Q: What does PBE give for the tantalum niobium vanadium oxide TaNbV2O10 [P1] (remark: doubtful: it includes the strain energy of another functional's geometry)?
A: The energy of mixing ΔE_mix (reference states: NbVO5 and TaVO5, both in space group Cm) is 2.173 meV/atom.